Calculated properties

TS(Mo(CH2CHCHCH2)2 + NH3 → MoH(CH2CHCHCH2)2(NH2), gas-phase oxidative addition), along the singlet reaction coordinate by ωB97X-D3(BJ) -> N-H distance (breaking bond) 1.48 angstrom, Mayer bond order (MBO) of the N–H bond being broken 0.37, d(Mo–N) of the forming bond 2.06 angstrom, Mayer bond order of the incipient Mo···N bond 0.69, d(Mo–H) of the forming bond 1.70 angstrom, Mayer bond order of the incipient Mo···H bond 0.51